Calculated properties

Q: What does r²SCAN give for cubic LaAu4Sn12 (Im-3)?
A: The elastic shear modulus is 28 GPa and the modulus of elasticity in tension is 75 GPa.